First-principles data

Task: estimate the DFT (PBE) result for cubic MnV in Pm-3m (+1.8% shear, axes [001] and [110]) (remark: doubtful).
Answer: mean density of states in a window of roughly ±0.2 eV centred on EF 0.362 states/eV per atom

Task: estimate the DFT (r2SCAN) result for monoclinic Mo3WN4 in P2/m ((010) biaxial strain, ε∥ = +2.4%, ε⊥ = 0).
Answer: mean density of states in a window of roughly ±0.2 eV centred on EF 0.488 states/eV per atom, strain energy Es 32.18 meV/atom and mean biaxial stress (tension positive) 20.21 GPa